GeAs₂O₇ (space group P1̄), T = 300 K by DFT-r2SCAN -> third- to second-order force ratio F_3/F_2 in percent at classical thermal displacements 14, four-phonon scattering as a percentage of all scattering of heat-carrying phonons 16, percentage of κ_lat carried by phonon coherences 5
cubic double perovskite BiKRb₂F₆, electron carriers by HSE06 + SOC (remark: The electrons are so heavy that they may hop rather than move in bands, which the calculation assumes) -> maximum power factor per unit relaxation time (PF/τ) at 300 K 15 ×10¹⁰ W/(m K² s), maximum power factor per unit relaxation time (PF/τ) at 600 K 13 ×10¹⁰ W/(m K² s), maximum power factor per unit relaxation time (PF/τ) at 900 K 10 ×10¹⁰ W/(m K² s)
As₂P (space group C2/m) by r2SCAN+rVV10 -> average self-force constant of As 159 N/m, average self-force constant of P 170 N/m
CdGeO3 ilmenite (space group R-3) by DFT-r2SCAN -> d_NN(Ge–O) 1.89 Å, d_NN(Cd–O) 2.20 Å
FeSr₂F₆ (space group P2₁/c) by r2SCAN+U -> vibrational free energy at 50 K 42 meV atom⁻¹, vibrational free energy at 100 K 39 meV atom⁻¹, vibrational free energy at 200 K 24 meV atom⁻¹, vibrational free energy at 298 K 0.0 meV atom⁻¹, vibrational free energy at 600 K -115 meV atom⁻¹, vibrational free energy at 1000 K -326 meV atom⁻¹
Ti₂Rb₃Br₉ (space group Cmc2₁) by r2SCAN+U+rVV10 (remark: has imaginary modes; without LO-TO splitting) -> highest phonon wavenumber at q = 0 (without LO–TO splitting) 296 cm-1
MgF₂ (space group Pa3̄) by DFT-r2SCAN -> single-axis rms displacement u_rms (Mg, 0 K) 0.051 Å, single-axis rms displacement u_rms (F, 0 K) 0.058 Å
SnZrMg₂O₆ (space group R3) by DFT-r2SCAN -> maximum Pockels coefficient r_max 3.83 pm/V, (n³r)_max 28.2 pm/V, largest n³r divided by the dielectric constant along the field 1.78 pm/V